We ran r2SCAN on Hf7ZrFe2Ni2As4 [Cm] and found that its mean nearest-neighbour (NN) distance of zirconium for a coordination number of 7 is 2.799 Å and its mean nearest-neighbour (NN) distance of hafnium for a coordination number of 7 is 2.773 Å.